Calculated properties

DFT (r2SCAN) predicts that V3Al (Cmcm) has a shear modulus (Hill average) of 67.41 GPa, a Young's modulus (Hill average) of 179.0 GPa, a Poisson's ratio (Hill average) of 0.328, a longitudinal speed of sound in a polycrystal of 6.944 km/s, a transverse speed of sound in a polycrystal of 3.517 km/s and an elastic Debye temperature of 490.6 K.
mBJ gives Cu2CdSiS2Se2 (C2) an electron effective mass of 0.23 electron masses.
DFT-PBEsol gives Ti2FePd9 (P4/mmm) a volume of 14.3 Å³ per atom.
WC predicts that CdZn5S6 (R3) (under uniaxial strain of +1.5% in the [11-20] direction) has a hole mass (harmonic mean over directions) of 0.443 m_e.
DFT (r2SCAN) gives Al3Cu7 (Cm) a formation energy of -0.12 eV per atom.
TM predicts that Ba2FePbO6 (Fm-3m) (under 3 GPa pressure) (remark: not the ground state) has a magnetic moment of 0.35 μB per atom.
HSE12s predicts that TiNbRu2Co2 (Imm2) (+1.5% biaxial strain in the (010) plane) has a calculated band gap of 0.00 eV.
DFT (r2SCAN) predicts that Mo2C (P-31m) has a formation energy of -0.15 eV per atom. In experiments on Mo2C (phase not stated), the formation enthalpy is -45.56 kJ/mol (298 K).